First-principles data

the aqueous cleavage of the Si-Si bond of SiH2F-SiH3 (a cluster model of silicon) by HF, 3 further explicit waters, etchant at 1 mol/L, associative path
functional: ωB97M-V/SMD//B3LYP-D4
remark: this method missed its lab check
gas-phase electronic energy component of the Gibbs free energy of activation at 25 °C: 93.8 kJ/mol
implicit solvation contribution to the free energy barrier at 25 °C: -56.2 kJ/mol
contribution of the zero-point energy change to the free energy of activation at 25 °C: 2.3 kJ/mol
thermal enthalpy term in the activation free energy at 25 °C: 2.3 kJ/mol
entropic barrier −TΔS‡ at 25 °C: 41.5 kJ/mol

wet-etch step in which HF in water breaks the Si-C bond of the SiC or SiCO model cluster Si(CH2SiH3)F2-CH2SiH3, associative attack at 1 molar etchant, with 3 more water molecules included explicitly
functional: ωB97M-V/SMD//B3LYP-D4
remark: this method missed its lab check
gas-phase electronic energy component of the Gibbs free energy of activation at 25 °C: 118.2 kJ/mol
implicit solvation contribution to the free energy barrier at 25 °C: -15.5 kJ/mol
contribution of the zero-point energy change to the free energy of activation at 25 °C: 0.5 kJ/mol
thermal enthalpy term in the activation free energy at 25 °C: -0.8 kJ/mol
entropic barrier −TΔS‡ at 25 °C: 54.3 kJ/mol